Calculated properties

PBEsol predicts that Co2NiFe3 (space group C2/m) (remark: doubtful: the cell and its end members may not have kept one structure) has an alloy formation enthalpy from the P4/mmm parent compounds NiFe and CoFe of 53.65 meV per atom.